| Crystal | Symmetry | System | Functional | Result | measured |
|---|---|---|---|---|---|
| platinum monosulfide (PtS) | P42/m | -1.5% biaxial strain in the (001) plane | HSE06 | lattice constant a 6.335 angstrom; cell parameter along the c axis 6.682 angstrom; density 11.25 g/cm^3; mean nearest-neighbour distance 2.310 angstrom; minimum distance from S to its nearest neighbors 2.300 angstrom; longest S bond length in the first coordination shell 2.336 angstrom | unstrained PtS (P42/mmc): density = 10.1 g/cm³ |
| Mn2B2Si | Cmmm | -2.4% biaxial strain in the (001) plane | r2SCAN | lattice constant a 2.824 angstrom; b-axis length 10.38 angstrom; cell parameter along the c axis 2.755 angstrom; density 6.558 g/cm^3; mean nearest-neighbour distance 1.947 angstrom; minimum distance from Si to its nearest neighbors 2.130 angstrom | - |